Simulation summary

| crystal | system | method | strain ε at the optimal simple lattice match with SrTiO₃(001) [%] | epitaxial strain on SrTiO₃(001) at the optimal symmetry-conserving lattice match [%] | minimum matching area on SrTiO₃(001) within 2% lattice mismatch [Å²] |
|---|---|---|---|---|---|
| Ruddlesden–Popper Sr₄Ti₃O₁₀ | substrate: SrTiO3(001) | DFT (r2SCAN) | 0.1 | 0.1 | 15 |